Simulation summary

crystal  case  method  remark  log₁₀ of the forward reaction rate constant, s⁻¹, at 125 °C  log₁₀ of the forward reaction rate constant, s⁻¹, at 400 °C  log₁₀(k_r / s⁻¹) at 125 °C  log₁₀(k_r / s⁻¹) at 400 °C
•Si≡(Ge,O,Si) dangling bond near the interface of the HfO2/SiO2/Si0.75Ge0.25(001) stack with the Si0.75Ge0.25 strained to Si  0.6 Å into the Si0.75Ge0.25 from interface 1, the upper (001) face of Si0.75Ge0.25 against SiO2, total charge 0, reaction: Si-F → bare Si + F in a nearby bond  HSE06 + transition-state theory with a kT/h prefactor  one path at one site in one model; more than one step, with one saddle converged; a lower spin state wasn't relaxed; not checked against measurements  -25.3  -9.5  3.9  7.8